Calculated properties

CuAgCdSiSe2Te2 in P1, #1 was studied in MACE-MPA-0 (machine-learned potential), where its Voigt–Reuss–Hill shear modulus equals 15.47 GPa, its E_VRH equals 41.59 GPa, its highest zone-center phonon frequency of the computed cell equals 339.7 1/cm, its mixing enthalpy with respect to C2 Cu2CdSiSe2Te2 and C2 Ag2CdSiSe2Te2 equals 1.052 meV atom⁻¹, its νH equals 0.344 and its isotropic aggregate VP equals 3.461 km/s.
MoCo2NiAl2 in I4mm, #107 was studied in EAM (force field), where its Voigt–Reuss–Hill shear modulus equals 34.65 GPa, its E_VRH equals 93.83 GPa, its highest zone-center phonon frequency of the computed cell equals 304.8 1/cm, its mixing enthalpy with respect to P4/mmm MoNi3Al2 and P4/mmm MoCo3Al2 equals 0.440 meV atom⁻¹, its νH equals 0.354 and its isotropic aggregate VP equals 4.838 km/s.
Within MACE-MPA-0 (machine-learned potential), Ti2MoB6 in P6/mmm is found to have a Voigt–Reuss–Hill shear modulus of 258.5 GPa, an E_VRH of 598.2 GPa, an elastic stiffness constant C11 of 674.3 GPa, an elastic stiffness constant C12 of 96.14 GPa, an elastic stiffness constant C13 of 158.8 GPa and an elastic stiffness constant C33 of 461.3 GPa.
GaAl3P3Sb in R3m, #160 was studied in GFN1-xTB (tight binding), where its Voigt–Reuss–Hill shear modulus equals 32.04 GPa, its E_VRH equals 83.56 GPa, its elastic stiffness constant C11 equals 120.1 GPa, its elastic stiffness constant C12 equals 50.45 GPa, its elastic stiffness constant C13 equals 43.02 GPa and its elastic stiffness constant C33 equals 126.5 GPa.
TaNb5As2P4 in Imm2, #44 was studied in PBEsol, where its Voigt–Reuss–Hill shear modulus equals 109.6 GPa, its E_VRH equals 277.2 GPa, its νH equals 0.264, its isotropic aggregate VP equals 6.575 km/s, its vt (polycrystal) equals 3.721 km/s and its θD from the mean sound velocity equals 488.3 K.
Within PET-OMat-S+D3(BJ) (machine-learned potential), BeMgSn2Sb4 in I-42m is found to have a Voigt–Reuss–Hill shear modulus of 21.29 GPa, an E_VRH of 55.14 GPa, an elastic stiffness constant C11 of 68.45 GPa, an elastic stiffness constant C12 of 34.99 GPa, an elastic stiffness constant C13 of 36.05 GPa and an elastic stiffness constant C33 of 54.60 GPa.
In3BSbAs3 in Amm2, #38 was studied in PBEsol, where its Voigt–Reuss–Hill shear modulus equals 30.31 GPa, its E_VRH equals 77.97 GPa, its νH equals 0.286, its empirically estimated Vickers hardness equals 4.577 GPa, its isotropic aggregate VP equals 4.205 km/s and its vt (polycrystal) equals 2.302 km/s.
Within PET-MAD-S 1.6 (machine-learned potential), Ag3C3N3Te2S in Cm is found to have a Voigt–Reuss–Hill shear modulus of 5.01 GPa, an E_VRH of 14.05 GPa, a highest zone-center phonon frequency of the computed cell of 2177 1/cm, a mixing enthalpy with respect to R3m AgCNS and R3m AgCNTe of 4.461 meV atom⁻¹, a νH of 0.402 and an isotropic aggregate VP of 2.944 km/s.